| crystal | symmetry | system | theory | remark | surface energy [J/m2] |
|---|---|---|---|---|---|
| ordered Cd0.5Hg0.5Te(11-20) | R3m, No. 160 | 4.6 Å thick layer | LAK | doubtful: it includes the strain energy of another functional's geometry | 0.16 |
| ordered RbCl0.5Br0.5(110) | P4/mmm, No. 123 | 14.5 Å thick layer | DFT (PBE) | - | 0.15 |
| C2TaV(110) | P4/mmm, No. 123 | 10.8 Å thick layer | PW91 | doubtful: it includes the strain energy of another functional's geometry | 1.44 |
| CuPt-ordered In0.5Ga0.5Sb(11-20) | - | 4.5 Å thick layer | DFT (LDA) | doubtful: it includes the strain energy of another functional's geometry | 0.47 |
| ordered Mg0.5Zn0.5O(010) | Cmmm, No. 65 | 3.9 Å thick layer | PET-OMAD-S (machine-learned potential) | - | 3.28 |
| NiPtZr2(010) | Amm2, No. 38 | 6.7 Å thick layer | DFT (PBEsol) | - | 1.99 |
| alpha-alane (AlH3) | - | (11-20) facet, 11.0 Å thick layer | DFT (PBEsol) | - | 0.71 |
| IrPtGe2 | Pmn21 | (100) surface, 5.5 Å film | DFT (PBE) | doubtful: it includes the strain energy of another functional's geometry | 1.47 |
| AuPdSn2(10-10) | P-3m1, No. 164 | 10.8 Å thick layer | DFT (PBE) | doubtful: it includes the strain energy of another functional's geometry | 0.70 |
| Al4Li9(110) | P-1, No. 2 | 4.3 Å thick layer | DFT (PBEsol) | doubtful: it includes the strain energy of another functional's geometry | 0.82 |
| B2MnNb(010) | Amm2, No. 38 | 9.6 Å thick layer | PET-OMat-S (machine-learned potential) | - | 3.17 |
| FeMnNi2(100) | I-4m2, No. 119 | 3.5 Å thick layer | DFT (PBEsol) | not the ground state | 2.31 |
| CGe3(11-20) | P6_3mc, No. 186 | 5.5 Å thick layer | DFT (PBE) | - | 0.63 |
| HfMoN2(11-20) | P-6m2, No. 187 | 5.4 Å thick layer | DFT (PBEsol) | - | 1.19 |
| InN2Y(001) | I4_1/amd, No. 141 | 11.6 Å thick layer | DFT (PBEsol) | - | 1.12 |
| cubic BN(110) | - | 5.1 Å thick layer | revTPSS | - | 2.80 |